Relaxed structures from a DFT study of Zn2SnO4 (P4122) with Zr on 6.25% of the Sn sites (7.7×10²⁰ cm⁻³); periodic array of neutral dopants, at the undoped r2SCAN lattice

They can include metastable forms, forms that only their symmetry keeps from distorting, and reference structures, such as a clean host or a free molecule. Many lattices were held, and may come from another functional.

A doped cell (64 O, 15 Sn, 32 Zn and 1 Zr atoms), relaxed in r2SCAN on the undoped crystal's lattice:
112
Lattice="6.133 6.133 8.6148 6.133 -6.133 -8.6148 -6.133 6.133 -8.6148" pbc="T T T"
Zn 1.559 1.56 -13.99
O 1.564 -0.06 -12.868
O 2.928 -1.577 -10.852
Zn 1.38 -0.001 -10.768
Sn 1.439 3.064 -10.77
O 0.061 1.566 -10.715
O 2.93 1.575 -10.687
Zn 4.577 -1.556 -9.692
Zn -1.539 4.532 -9.708
Zn 4.578 4.58 -9.69
O 1.566 0.06 -8.669
O 1.576 2.928 -8.698
O 4.567 0.06 -8.56
Zn 0.001 1.376 -8.614
Sn 3.066 1.434 -8.615
O -1.54 6.145 -8.579
O 4.553 -3.203 -8.53
O -1.576 2.917 -8.53
O 4.557 2.928 -8.531
Zn 1.556 -1.556 -7.538
Zn 1.555 4.58 -7.54
O 6.075 -4.567 -6.515
Sn 4.7 -3.066 -6.459
Zn 4.753 -0.001 -6.461
O -0.058 1.566 -6.513
O 3.203 1.575 -6.543
O 6.072 1.566 -6.514
Sn -1.433 3.066 -6.461
Sn 4.694 3.064 -6.46
Zn 4.754 6.133 -6.463
O 3.205 -1.577 -6.378
O 6.072 -1.565 -6.405
O -2.924 4.563 -6.382
O -0.058 4.566 -6.404
O 3.203 4.557 -6.379
O 6.067 4.563 -6.399
Zn -1.362 6.134 -6.444
Zn 1.555 1.561 -5.38
Zn 7.689 1.554 -5.384
Zn 1.555 7.691 -5.387
O 4.555 -2.928 -4.388
O 4.569 -0.06 -4.361
O -1.58 3.204 -4.39
O 4.554 3.208 -4.391
O -1.564 6.072 -4.359
O 4.567 6.075 -4.364
Sn 3.067 -1.432 -4.308
Zn 6.136 -1.38 -4.311
O 1.564 -0.061 -4.256
O 7.699 -0.058 -4.251
Sn -3.067 4.701 -4.307
Zn 0.001 4.749 -4.303
Sn 3.065 4.704 -4.307
Zn 6.13 4.753 -4.304
O 1.563 6.077 -4.256
O 7.712 -2.925 -4.224
O 1.574 3.21 -4.221
O 7.711 3.205 -4.227
Zn -1.555 1.558 -3.228
Zn 4.574 1.56 -3.239
Zn -1.555 7.694 -3.235
Zn 4.577 7.687 -3.231
O 2.924 -1.57 -2.233
O 6.199 -1.57 -2.216
O 9.063 -1.576 -2.236
Zn 1.362 0.001 -2.171
Zn 7.512 0 -2.151
Sn 7.566 3.067 -2.156
O 0.056 4.572 -2.212
O 2.93 4.565 -2.236
O 6.194 4.568 -2.21
Zn 1.378 6.135 -2.156
Sn 1.433 9.199 -2.154
O 0.068 1.565 -2.096
O 2.934 1.591 -2.086
O 6.191 1.566 -2.1
O 9.061 1.577 -2.071
Sn 1.438 3.077 -2.146
O 0.058 7.699 -2.102
O 2.929 7.712 -2.071
Zn 4.584 4.566 -1.066
O 7.695 0.065 -0.053
O 1.561 2.937 -0.088
O 7.713 2.93 -0.085
O 1.562 6.19 -0.056
O 1.576 9.05 -0.084
O 1.54 0.012 -0.036
Zr 3.066 1.339 0
Zn 0.002 1.4 0.002
Zn 6.131 1.4 -0.002
Sn 9.199 1.433 0
Zn -0.001 7.509 -0.001
Sn 3.066 7.556 0
O 10.704 0.065 0.053
O 4.572 2.937 0.088
O 4.571 6.19 0.056
Zn 1.549 4.566 1.066
Zn 1.539 10.665 1.093
O 3.199 1.591 2.086
O 6.065 1.565 2.096
O 9.338 1.577 2.071
Sn 4.695 3.077 2.146
O 3.204 7.712 2.071
O 3.203 4.565 2.236
O 6.077 4.572 2.212
Zn 4.755 6.135 2.156
O 4.559 3.21 4.221
Sn 3.068 4.704 4.307
Zn 6.132 4.749 4.303
O 4.57 6.077 4.256
O 7.713 3.204 4.39
O 6.191 4.566 6.404
